Calculated properties

Calculations on orthorhombic KAuTe (Cmcm) (temperature: 600, doping: 20) with DFT-r2SCAN yield a conductivity mass with 10²⁰ electrons per cm³ at 600 K of 0.36 mₑ, a complexity factor with 10²⁰ electrons per cm³ at 600 K of 2.3, a peak power factor with electrons at 600 K for 10 fs along the best axis of 44.0 μW/(cm K²), a conductivity mass with 10²⁰ holes per cm³ at 600 K of 0.48 mₑ, a complexity factor with 10²⁰ holes per cm³ at 600 K of 2.2 and a peak power factor with holes at 600 K for 10 fs along the best axis of 74.8 μW/(cm K²).

With DFT-r2SCAN, we obtain for tetragonal LiMgP (P4/nmm) (temperature: 600, doping: 20) a conductivity mass with 10²⁰ electrons per cm³ at 600 K of 0.59 mₑ, a complexity factor with 10²⁰ electrons per cm³ at 600 K of 3.4, a peak power factor with electrons at 600 K for 10 fs along the best axis of 50.9 μW/(cm K²), a conductivity mass with 10²⁰ holes per cm³ at 600 K of 0.74 mₑ, a complexity factor with 10²⁰ holes per cm³ at 600 K of 5.3 and a peak power factor with holes at 600 K for 10 fs along the best axis of 63.6 μW/(cm K²).

With DFT-r2SCAN, we obtain for Hg2O (P-1) (temperature: 600, doping: 20) a conductivity mass with 10²⁰ electrons per cm³ at 600 K of 0.43 mₑ, a complexity factor with 10²⁰ electrons per cm³ at 600 K of 1.5, a peak power factor with electrons at 600 K for 10 fs along the best axis of 21.7 μW/(cm K²), a conductivity mass with 10²⁰ holes per cm³ at 600 K of 0.69 mₑ, a complexity factor with 10²⁰ holes per cm³ at 600 K of 9.1 and a peak power factor with holes at 600 K for 10 fs along the best axis of 133.0 μW/(cm K²).

With DFT-r2SCAN, we obtain for rhombohedral HgUO4 (R-3m) (temperature: 600, doping: 20) a conductivity mass with 10²⁰ electrons per cm³ at 600 K of 8.08 mₑ, a complexity factor with 10²⁰ electrons per cm³ at 600 K of 0.9, a peak power factor with electrons at 600 K for 10 fs along the best axis of 31.5 μW/(cm K²), a conductivity mass with 10²⁰ holes per cm³ at 600 K of 1.82 mₑ, a complexity factor with 10²⁰ holes per cm³ at 600 K of 4.0 and a peak power factor with holes at 600 K for 10 fs along the best axis of 61.7 μW/(cm K²).

Calculations on rhombohedral gallium germanium telluride (GaGeTe) (R-3m) (temperature: 600, doping: 20) with DFT-r2SCAN yield a conductivity mass with 10²⁰ electrons per cm³ at 600 K of 0.25 mₑ, a complexity factor with 10²⁰ electrons per cm³ at 600 K of 7.1, a peak power factor with electrons at 600 K for 10 fs along the best axis of 45.6 μW/(cm K²), a conductivity mass with 10²⁰ holes per cm³ at 600 K of 0.34 mₑ, a complexity factor with 10²⁰ holes per cm³ at 600 K of 1.1 and a peak power factor with holes at 600 K for 10 fs along the best axis of 15.8 μW/(cm K²).

Calculations on SrBeAsH (P3m1) (temperature: 600, doping: 20) with DFT-r2SCAN yield a conductivity mass with 10²⁰ electrons per cm³ at 600 K of 0.54 mₑ, a complexity factor with 10²⁰ electrons per cm³ at 600 K of 4.9, a peak power factor with electrons at 600 K for 10 fs along the best axis of 48.4 μW/(cm K²), a conductivity mass with 10²⁰ holes per cm³ at 600 K of 0.77 mₑ, a complexity factor with 10²⁰ holes per cm³ at 600 K of 1.1 and a peak power factor with holes at 600 K for 10 fs along the best axis of 17.7 μW/(cm K²).

Calculations on Li3AlP2 (P-4m2) (temperature: 600, doping: 20) with DFT-r2SCAN yield a conductivity mass with 10²⁰ electrons per cm³ at 600 K of 0.67 mₑ, a complexity factor with 10²⁰ electrons per cm³ at 600 K of 3.6, a peak power factor with electrons at 600 K for 10 fs along the best axis of 58.5 μW/(cm K²), a conductivity mass with 10²⁰ holes per cm³ at 600 K of 0.62 mₑ, a complexity factor with 10²⁰ holes per cm³ at 600 K of 10.9 and a peak power factor with holes at 600 K for 10 fs along the best axis of 116.8 μW/(cm K²).

With DFT-r2SCAN, we obtain for tetragonal Sr2IrH5 (I4mm) (temperature: 600, doping: 20) a conductivity mass with 10²⁰ electrons per cm³ at 600 K of 0.93 mₑ, a complexity factor with 10²⁰ electrons per cm³ at 600 K of 2.9, a peak power factor with electrons at 600 K for 10 fs along the best axis of 41.7 μW/(cm K²), a conductivity mass with 10²⁰ holes per cm³ at 600 K of 1.47 mₑ, a complexity factor with 10²⁰ holes per cm³ at 600 K of 1.7 and a peak power factor with holes at 600 K for 10 fs along the best axis of 37.6 μW/(cm K²).

With DFT-r2SCAN, we obtain for cassiterite (stannic oxide) (temperature: 600, doping: 20) a conductivity mass with 10²⁰ electrons per cm³ at 600 K of 0.27 mₑ, a complexity factor with 10²⁰ electrons per cm³ at 600 K of 0.8, a peak power factor with electrons at 600 K for 10 fs along the best axis of 6.1 μW/(cm K²), a conductivity mass with 10²⁰ holes per cm³ at 600 K of 1.81 mₑ, a complexity factor with 10²⁰ holes per cm³ at 600 K of 0.8 and a peak power factor with holes at 600 K for 10 fs along the best axis of 14.3 μW/(cm K²).

Calculations on Cu2ZnSiTe4 (I-4) (temperature: 600, doping: 20) with DFT-r2SCAN yield a conductivity mass with 10²⁰ electrons per cm³ at 600 K of 0.40 mₑ, a complexity factor with 10²⁰ electrons per cm³ at 600 K of 1.8, a peak power factor with electrons at 600 K for 10 fs along the best axis of 24.3 μW/(cm K²), a conductivity mass with 10²⁰ holes per cm³ at 600 K of 0.51 mₑ, a complexity factor with 10²⁰ holes per cm³ at 600 K of 1.9 and a peak power factor with holes at 600 K for 10 fs along the best axis of 18.2 μW/(cm K²).